With rMS-RPBEl, we obtain for the (001) surface of YNiAu (space group P21/c) (13.7 Å film) (remark: doubtful: it includes the strain energy of another functional's geometry) a surface energy per unit area of 1.4 J/m². Calculations on a neutral Y vacancy in YRh2GaSi (space group P4/nmm) (30-atom cell, from the pure elements) with r²SCAN+SOC (remark: doubtful: it includes the strain energy of another functional's geometry) yield a formation energy of 4.1 eV.